third transition state in the aqueous cleavage of the Si-N bond of Si(NH2)2-NH in the ring Si(NH2)2NH(SiH2NH)3 (a cluster model of silicon nitride) by HF2⁻, 3 further explicit waters, etchant at 1 mol/L, associative path; at this point: Si-N breaks by B3LYP-D4/C-PCM → length of the Si–N bond to the leaving group 2.494 angstrom, imaginary frequency (absolute value) 127 cm^-1
second intermediate in the aqueous cleavage of the Si-N bond of SiF2-NH in the ring SiF2NH(SiH2NH) (a cluster model of silicon nitride) by HF2⁻, 3 further explicit waters, etchant at 1 mol/L, associative path; at this point: adduct by B3LYP-D4/C-PCM → length of the Si–N bond to the leaving group 1.720 angstrom
second TS of Si-N bond scission by HF in aqueous solution (SiF3-NHSiH3 cluster model of silicon nitride), 4 further explicit waters, etchant at 1 mol/L, associative path; at this point: H transfer by B3LYP-D4/C-PCM → length of the Si–N bond to the leaving group 1.789 angstrom, imaginary frequency (absolute value) 947 cm^-1
second intermediate minimum along the reaction coordinate for Si–N scission by HF in the water-solvated silicon nitride model cluster Si(NH2)2(OH)-NHSiH3, 4 further explicit waters, etchant at 1 mol/L, associative path; at this point: adduct by B3LYP-D4/C-PCM → length of the Si–N bond to the leaving group 1.994 angstrom, Si-F bond length (entering group) 1.651 angstrom, angle subtended at the central atom by the added group and the leaving group 87 deg
third transition state in the aqueous cleavage of the Si-N bond of Si(OSiH3)(NH2)2-NHSiH3 (a cluster model of silicon oxynitride) by HF2⁻ with NH4⁺, 3 further explicit waters, etchant at 1 mol/L, its parts already together, associative path; at this point: Si-F forms by B3LYP-D4/C-PCM → length of the Si–N bond to the leaving group 1.712 angstrom, imaginary frequency (absolute value) 64 cm^-1, internuclear distance of the nascent Si–F bond 2.792 angstrom, forming bond–leaving group bond angle 177 deg
intermediate in the aqueous cleavage of the Si-N bond of Si(NH2)2(OH)-NHSiH3 (a cluster model of silicon nitride) by water, no further explicit waters, etchant at 1 mol/L, associative path; at this point: adduct by B3LYP-D4/C-PCM → length of the Si–N bond to the leaving group 1.749 angstrom
third transition state for Si–N bond breaking in silicon nitride wet etching by aqueous H3PO4 (cluster model SiF3-NHSi(OH)3), 3 further explicit waters, etchant at 1 mol/L, associative path; at this point: Si-O forms by B3LYP-D4/C-PCM → length of the Si–N bond to the leaving group 1.924 angstrom, imaginary frequency (absolute value) 79 cm^-1, internuclear distance of the nascent Si–O bond 3.038 angstrom, forming bond–leaving group bond angle 68 deg
fifth intermediate in the aqueous cleavage of the Si-N bond of Si(NH2)2(OH)-NHSiH3 (a cluster model of silicon nitride) by water, 6 further explicit waters, in pure water, associative path; at this point: adduct by B3LYP-D4/C-PCM → length of the Si–N bond to the leaving group 2.012 angstrom